r²SCAN+D4 predicts that CdHg3As8 (C222) (remark: doubtful: it includes the strain energy of another functional's geometry) has a ΔH_mix relative to CdAs2 (I4122) and HgAs2 (I4122) of 4.081 meV per atom.